Computed values

r2SCAN predicts that the vacancy formed by removing one surface Si atom from Si-terminated C11b MoSi2(112) (surface atoms displaced to the lowest-energy structure found in the as-cut cell) (remark: not checked against measurements; may depend on the cell's size; this form of the face wouldn't be stable in equilibrium; may not be converged with the cell's size) has an effective formation energy for the stoichiometric composition of the bulk at 300 °C, relative to that bulk of 0.90 eV.